Calculated properties

According to harmonic transition-state theory on optB88-vdW//rev-vdW-DF2, the reaction chd* → cyclo[CH2CHCHCHCHCH]* + H* on Ru(0001) precovered with 3.1 Me-amd per nm² (1.59 nm² cell, Me-amd: N,N'-dimethylacetamidinate, chd: 1,3-cyclohexadiene) (remark: the same calculation in rev-vdW-DF2 missed its lab check on clean surfaces' barriers; may be too fast, as any rise to the separated fragments isn't counted) has a log10 of the forward rate constant in s⁻¹ at 200 °C of 0.6, a log10 of the forward rate constant in s⁻¹ at 300 °C of 2.2 and a log10 of the forward rate constant in s⁻¹ at 400 °C of 3.3. According to harmonic transition-state theory on optB88-vdW//rev-vdW-DF2, O3* dissociation to O2* and O* on the Ir(111) surface with 1.2 preadsorbed EtCp ligands per nm² (lateral cell area: 1.61 nm²) (remark: the same calculation in rev-vdW-DF2 missed its lab check on clean surfaces' barriers; an adsorbed state may be short-lived; it may split as it lands; no saddle, as the path falls straight to the products) has a log10 of the forward rate constant in s⁻¹ at 200 °C of 11.8, a log10 of the forward rate constant in s⁻¹ at 300 °C of 11.9 and a log10 of the forward rate constant in s⁻¹ at 400 °C of 12.0. At the harmonic transition-state theory on optB88-vdW//rev-vdW-DF2 level, the dissociation of adsorbed SiHCl2 into adsorbed SiHCl and Cl on Rh(100) (remark: the same calculation in rev-vdW-DF2 missed its lab check on barriers; further bonds break past the saddle) shows a log10 of the forward rate constant in s⁻¹ at 200 °C of 12.2, a log10 of the forward rate constant in s⁻¹ at 300 °C of 12.2, a log10 of the forward rate constant in s⁻¹ at 400 °C of 12.2 and a log10 of the reverse rate constant in s⁻¹ at 300 °C, per site at unit coverages of 5.3. At the harmonic transition-state theory on rev-vdW-DF2 level, the reaction Mo((CH3)3CN)2(N(CH3)2)2* → Mo((CH3)3CN)2(CH3NCH2)(N(CH3)2)* + H* on Mo(321) precovered with 5.4 CO per nm² (lateral cell area: 1.67 nm²) (remark: this method missed its lab check on clean surfaces' barriers; the barrier may be far too high, as the path may not begin at the reactant's lowest pose; may be too fast, as any rise to the separated fragments isn't counted) shows a log10 of the forward rate constant in s⁻¹ at 200 °C of 3.6, a log10 of the forward rate constant in s⁻¹ at 300 °C of 5.0, a log10 of the forward rate constant in s⁻¹ at 400 °C of 6.1 and a log10 of the reactive sticking coefficient at 300 °C, neglecting site blocking by the layer of 0.0. According to harmonic transition-state theory on rev-vdW-DF2, the reaction NiCl* → Ni* + Cl* on Ni/Si-terminated NiSi(010) (axes b < a < c) (remark: this method missed its lab check on barriers; the saddle has no imaginary mode on a rigid slab; the saddle is mainly another motion than the bond's breaking) has a log10 of the forward rate constant in s⁻¹ at 200 °C of 11.3, a log10 of the forward rate constant in s⁻¹ at 300 °C of 11.5, a log10 of the forward rate constant in s⁻¹ at 400 °C of 11.7 and a log10 of the reverse rate constant in s⁻¹ at 300 °C, per site at unit coverages of 10.0. According to harmonic transition-state theory on RPBE//rev-vdW-DF2, dissociation of adsorbed CHNH2 into CNH2* and H* on Al-terminated ZrAl3(110) (D0₂₃ structure) has a log10 of the forward rate constant in s⁻¹ at 200 °C of 4.4, a log10 of the forward rate constant in s⁻¹ at 300 °C of 5.9, a log10 of the forward rate constant in s⁻¹ at 400 °C of 7.0 and a log10 of the reverse rate constant in s⁻¹ at 300 °C, per site at unit coverages of 4.7. At the harmonic transition-state theory on r²SCAN+rVV10//rev-vdW-DF2 level, the decomposition of SiH3I* into SiH3* and I* over Si/Ti-terminated TiSi2(131) in the C54 phase (lattice constants ordered a < b < c) (remark: the same calculation in rev-vdW-DF2 missed its lab check on barriers; it probably has a faster way to split; no saddle, as the path falls straight to the products) shows a log10 of the forward rate constant in s⁻¹ at 200 °C of 13.0, a log10 of the forward rate constant in s⁻¹ at 300 °C of 13.1, a log10 of the forward rate constant in s⁻¹ at 400 °C of 13.1, a log10 of the reverse rate constant in s⁻¹ at 300 °C, per site at unit coverages of 2.2 and a log10 of the probability of reaction per surface impingement from the gas at 300 °C of 0.0. According to harmonic transition-state theory on r²SCAN+rVV10//rev-vdW-DF2, the fragmentation of adsorbed Al(N(CH3)2)3 into surface-bound Al(N(CH3)2)2 and N(CH3)2 species on the (110) face of RuAl terminated by aluminum and ruthenium (remark: the same calculation in rev-vdW-DF2 missed its lab check on barriers; the slab's lower magnetic state isn't used) has a log10 of the forward rate constant in s⁻¹ at 200 °C of 6.7, a log10 of the forward rate constant in s⁻¹ at 300 °C of 7.9, a log10 of the forward rate constant in s⁻¹ at 400 °C of 8.8, a log10 of the reverse rate constant in s⁻¹ at 300 °C, per site at unit coverages of 10.0 and a log10 of the probability of reaction per surface impingement from the gas at 300 °C of 0.0.